Calculated properties

| crystal | case | functional | remark | result |
|---|---|---|---|---|
| hydroxylated α-cristobalite SiO2(101) (single silanols, 4.9 OH/nm²) | surface O atom (bonded to H and Si, and to Al of the adsorbate; level with the adsorbate-free surface's top heavy atom) beside the adsorbed product of the step O-AlEt2* → O-Al(CH2CH2)* + C2H6 (earlier: AlEt3 monomer binds at O-H and loses Et as C2H6), 0.61 nm⁻² coverage | PBEsol ΔSCF on r2SCAN+rVV10 geometries | its lab check passed, but had no case like this; the product may have lower forms | E_B(O 1s) (adsorbate-free surface E_vac = 0, calibrated to one experimental line) 540.21 eV; O 1s binding energy shift relative to the substrate peak 2.26 eV |
| hydroxylated wurtzite ZnO(0001) (5.6 bridging OH/nm²) | surface O atom (bonded to H and Zn, and to Sn of the adsorbate; donating an H bond to O; 0.6 Å above the adsorbate-free surface's top heavy atom) beside the adsorbed product of the step O-H* + SnMe(NMe2)3 → O-SnMe(NMe2)2* + HNMe2, 0.92 nm⁻² coverage | PBEsol ΔSCF on r2SCAN+rVV10 geometries | its lab check passed, but had no case like this; the slab has an unscreened polarization field; the slab's own field lowers the top's lines by roughly 0.2 eV against the substrate's; the product may have lower forms | E_B(O 1s) (adsorbate-free surface E_vac = 0, calibrated to one experimental line) 534.44 eV; O 1s binding energy shift relative to the substrate peak 0.92 eV |
| hydroxyl-terminated α-Al2O3(0001) at a bridging OH coverage of 15.3 nm⁻² | O atom (in C4H10AlO4; bonded to C and O; accepting an H bond from O) of the adsorbed product of the step O-AlMe(OiPr)* + O3 → O-Al(OiPr)(OOOMe)* (earlier: AlMe2(OiPr) monomer binds at O-H and loses Me as CH4), 0.73 nm⁻² coverage | HSE06 ΔSCF on r2SCAN+rVV10 geometries | its lab check passed, but had no case like this; the product may have lower forms; less sure, as electrons probably drifted into a level that the hole pulls down | E_B(O 1s) (adsorbate-free surface E_vac = 0, calibrated to one experimental line) 537.77 eV; O 1s binding energy shift relative to the substrate peak 3.61 eV |
| bare m-HfO2(001) surface | surface O atom (bonded to 2 Hf, and to Si of the adsorbate; 0.1 Å above the adsorbate-free surface's top heavy atom) beside intact adsorbed Si2H6, 0.95 nm⁻² coverage | HSE06 ΔSCF on r2SCAN+rVV10 geometries | its lab check passed, but had no case like this; the surface is metastable, as it has a lower form; at best metastable, as a reacted form is lower; a bond of the surface opens | E_B(O 1s) (adsorbate-free surface E_vac = 0, calibrated to one experimental line) 536.60 eV; O 1s binding energy shift relative to the substrate peak 0.56 eV |
| ZrO2(-111) (monoclinic, hydroxylated, bridging OH at 4.5 nm⁻²) | surface O atom (bonded to 2 Zr, and to O of the adsorbate; 0.3 Å below the adsorbate-free surface's top heavy atom) beside adsorbed atomic O, 0.75 nm⁻² coverage | r2SCAN ΔSCF on r2SCAN+rVV10 geometries | its lab check passed, but had no case like this; a bond of the surface opens; less sure, as electrons probably drifted into a level that the hole pulls down | E_B(O 1s) (adsorbate-free surface E_vac = 0, calibrated to one experimental line) 536.58 eV; O 1s binding energy shift relative to the substrate peak 1.92 eV; screening component of the substrate-referenced oxygen 1s binding-energy shift 0.17 eV |
| hydroxylated β-Ga2O3(010) surface with 5.8 terminal and 5.8 bridging OH groups per nm² | surface O atom (bonded to 2 Ga, and to Sn of the adsorbate; 1.7 Å below the adsorbate-free surface's top heavy atom; one of 2 alike) beside the adsorbed product of the step O-H* + O-Sn(NMe2)3* → (O)2Sn(NMe2)2* + HNMe2 (earlier: Sn(NMe2)4 binds at O-H and loses NMe2 as HNMe2), 0.73 nm⁻² coverage | HSE06 ΔSCF on r2SCAN+rVV10 geometries | its lab check passed, but had no case like this; the product may have lower forms | E_B(O 1s) (adsorbate-free surface E_vac = 0, calibrated to one experimental line) 535.39 eV; O 1s binding energy shift relative to the substrate peak -0.36 eV |
| TiO2(001) (anatase, hydroxylated, terminal OH at 4.7 nm⁻²) | O atom (in C3H6O; bonded to C, and to Ti of the surface; accepting an H bond from O) of reacted acetone (turned into C3H7O2 (with OH from the slab, on Ti)), 0.78 nm⁻² coverage | r2SCAN ΔSCF on r2SCAN+rVV10 geometries | the real surface's full reconstruction is left out; other products may be lower | E_B(O 1s) (adsorbate-free surface E_vac = 0, calibrated to one experimental line) 536.77 eV; O 1s binding energy shift relative to the substrate peak 1.11 eV; initial-state contribution to the O 1s core-level shift relative to the substrate peak 0.30 eV; screening component of the substrate-referenced oxygen 1s binding-energy shift 0.81 eV |